At the ωB97M-V/SMD//B3LYP-D4 with no outer waters level, [GaF(OH)(H2O)4]⁺(aq) (octahedral, S = 0) shows a HOMO energy level (E_HOMO) of -10.963 eV, an ε_LUMO (orbital may be diffuse) of 0.306 eV, a continuum solvation free energy ΔG_solv of -358.6 kJ/mol and a total dipole moment (COM origin) of 6.47 D.
At the HISS level, interstitial O in amorphous In-Ga-Zn-O with an In:Ga:Zn atomic ratio of 4:1:1 (at a site where it rests at charge 0 as a peroxide ion, with O bonded to In at 2.12 Å, In at 2.29 Å, and O bonded to Ga at 2.07 Å, In at 2.17 Å, In at 2.49 Å, Fermi level at the conduction band minimum, against ½O2) (remark: a learned potential made the glass; not checked against measurements, and a related check on crystals missed; a single hole may be bound too weakly; one site in one model) shows a formation energy of the defect in the -1 charge state of -0.43 eV.
At the CCSD(T)//ωB97X-D3(BJ) level, the appearance of Br⁺ from gaseous WCl2Br under electron impact (co-products: WCl2 + 2 e⁻) (remark: not checked against measurements; a ground state's spin is unsure) shows a thermodynamic energy threshold E_thr at 0 K of 15.42 eV.
According to RPBE//r²SCAN+rVV10, the removal of one surface atom as AlF(g) on initially bare Al(110), after adsorbing 26.7 F per nm² (0.90 nm² cell) (remark: not checked against measurements; a rebuilt layer, which a real surface needn't reach; an upper bound) has a removal energy at the easiest site found, with any ligands taken from the surface of 2.92 eV.